DFT results

Compound  Symmetry  System  Theory  Remark  Relative energy taking the R3m atomic ordering with 25% unlike-species pairs as zero [meV per atom]
Hg2SSe  R3m  R3m order with 12% unlike pairs  PBEsol+D3  doubtful: it includes the strain energy of another functional's geometry  -0.175